DFT results

Task: estimate the vdW-DF2 result for MoNb₂S₂Se₄ (No. 156).
Answer: V/N 23.8 Å3/atom

Task: estimate the rev-vdW-DF2 result for SSeTi (No. 8).
Answer: density of electronic states g(E) within roughly 0.2 eV on either side of the Fermi level 0.498 states/eV per atom